DFT results

- K2Sr2NCl3 in R-3m: r2SCAN D_calc 2.98 g/cm3, ΔE vs. competing phases 38 meV/atom, E_coh 3.67 eV/atom
- MgTiCu2 in I4/mmm: r2SCAN D_calc 5.72 g/cm3, ΔE vs. competing phases 62 meV/atom, E_coh 3.61 eV/atom, DOS at EF 0.61 per eV per atom
- ZnFe2RuO6 in R3: r2SCAN formation energy from the elements -1.46 eV/atom
- MnPO3F in P-3m1: r²SCAN+rVV10 net magnetization 0.00 μ_B/atom